Simulation summary

| Compound | Space group | Case | Theory | Distance from O to its nearest atom (at the core, charge 0) [Å] | Löwdin charge of O (at the core, charge 0) [e] | Distance of its best site from the core's centre (charge 0) [Å] | Excess Voronoi volume of its best site in the clean core (charge 0) [%] |
|---|---|---|---|---|---|---|---|
| hexagonal CSi | No. 186 | oxygen interstitial at the 30-degree C-core basal-plane Shockley partial, 4H polytype, Burgers vector 1/3⟨1-100⟩, line along ⟨11-20⟩, glide plane (0001), core structure: glide set, with its core atoms paired along the line, one defect per 12.3 Å of line | r2SCAN meta-GGA | 1.75 | -0.73 | 0.6 | 0.7 |